DFT results

MoO<sub>6</sub>W (No. 2) by r²SCAN → volume 13 Å³ per atom
CrFeLi<sub>2</sub>O<sub>4</sub> (No. 74) by r2SCAN+U → volume 9 Å³ per atom
LaLuO<sub>5</sub>Ti (No. 62) by HSE06 (on a learned potential's structures, which DFT didn't relax again where its forces were small, with any size correction from that potential's own relaxations, and in HSE06's lattice) (remark: here with no correction for the supercell's size) → migration barrier for O by vacancies along the easiest path, by HSE06 0.34 eV
C<sub>2</sub>TlZr<sub>4</sub> (10-10) (No. 194) by r²SCAN → work function 3.5 eV
Sr3Ga3Ge2SbO14 (P321) by DD-r2SCANH with spin-orbit coupling → calculated band gap 6.7 eV
Ag2HgSiSeS3 (Cm), (001) surface by r²SCAN → surface energy 0.3 J/m²
HgSb<sub>2</sub> (01-11) (No. 164) by r2SCAN+rVV10 (remark: perhaps lowered by a distortion) → surface energy 0.4 J/m²
AsCdLuSe (No. 186) by DD-r2SCANH with spin-orbit coupling → excess of the least direct gap over the band gap by DD-r2SCANH 0.39 eV
NO<sub>4</sub>Sr<sub>4</sub>Th (No. 139) by r2SCAN+rVV10 → density 6.48 g/cm³, energy above competing phases 53 meV/atom, cohesive energy 5.77 eV/atom, states at Fermi level 0.14 per eV per atom
BCuSSe (No. 9) by r2SCANh → net moment 0.0 μB per atom
O<sub>18</sub>Sr<sub>5</sub>TlZn<sub>12</sub> (No. 6) by HSEsol → calculated band gap 2.3 eV
Ag<sub>3</sub>Hg<sub>2</sub>Mg<sub>2</sub>Na<sub>2</sub>S<sub>14</sub>Tl<sub>5</sub> (100) (No. 21) by r²SCAN → surface energy 0.3 J/m²
LiPtZn<sub>2</sub> (110) (No. 225), sites: 1 by RPA, on RPBE's structures (remark: relaxed again to a volume 8% larger than its try's) → adsorption energy of H in the RPA -0.15 eV
B<sub>6</sub>V<sub>5</sub> (113) (No. 51) by r²SCAN → work function 4.7 eV
CuMnS<sub>2</sub> (11-20) (No. 160) by r²SCAN → work function 5.5 eV
MgS<sub>2</sub>SeSi (No. 36) by rev-vdW-DF2 → net moment 0.0 μB per atom
CsLaOs<sub>4</sub>Si<sub>4</sub> (No. 123) by PBEsol → bulk modulus 64 GPa
gadolinium(II) oxide (GdO) (No. 194), (11-20) face by r2SCAN+rVV10 → ionization potential 3.2 eV
α-Al2O3 (R-3c), temperature: 300 by Boltzmann equation in PET-MAD, on a structure that the potential relaxed and DFT didn't → mean lattice thermal conductivity at 300 K by the Boltzmann equation in a learned potential 31.28 W/(m K), lattice thermal conductivity in its best direction at 300 K by the Boltzmann equation in a learned potential 33.92 W/(m K), lattice thermal conductivity in its worst direction at 300 K by the Boltzmann equation in a learned potential 29.96 W/(m K), ratio of the best direction's lattice thermal conductivity to the worst's at 300 K by the Boltzmann equation in a learned potential 1.13, mean lattice thermal conductivity with one isotope of each element at 300 K by the Boltzmann equation in a learned potential 31.32 W/(m K), mean width of the phonons, as a share of their frequency, at 300 K by the Boltzmann equation in a learned potential 0.84 % [expt.: thermal conductivity = 30 W/(m K) (sapphire (α), 300 K)]
tungstenite (tungsten(IV) sulfide) (No. 194) by r2SCAN+D4 → bulk modulus 58 GPa [expt.: bulk modulus = 61 GPa]
NiMn2TiO6 (R3) by r2SCAN+U → shear modulus 95 GPa, Young's modulus 246 GPa
Mg2InNbN4 (I-42m) by r2SCAN+rVV10 → volume 14 Å³ per atom
O<sub>3</sub>Si<sub>2</sub>Te (No. 4) by r2SCAN+rVV10 → net moment 0.0 μB per atom
Be<sub>2</sub>N<sub>2</sub>Sr (No. 127) by HSE06 → calculated band gap 1.9 eV